Q: What does r2SCAN give for BaSrAg2Se2F2 (#99) (remark: signs depend on the cell's orientation)?
A: The piezoelectric matrix element e15 (stress-charge form) is -0.15 C/m2, the piezoelectric matrix element e31 (stress-charge form) is -0.15 C/m2 and the piezoelectric matrix element e33 (stress-charge form) is 0.02 C/m2.

Q: What does r2SCAN give for LuCuS2 (#156) (remark: signs depend on the cell's orientation)?
A: The piezoelectric matrix element e15 (stress-charge form) is -0.23 C/m2, the piezoelectric matrix element e22 (stress-charge form) is 0.30 C/m2, the piezoelectric matrix element e31 (stress-charge form) is -0.10 C/m2 and the piezoelectric matrix element e33 (stress-charge form) is -0.10 C/m2.

Q: What does r2SCAN give for Sr2YGaS5 (#36) (remark: signs depend on the cell's orientation)?
A: The piezoelectric matrix element e15 (stress-charge form) is 0.12 C/m2, the piezoelectric matrix element e24 (stress-charge form) is 0.00 C/m2, the piezoelectric matrix element e31 (stress-charge form) is 0.09 C/m2, the piezoelectric matrix element e32 (stress-charge form) is 0.23 C/m2 and the piezoelectric matrix element e33 (stress-charge form) is -0.09 C/m2.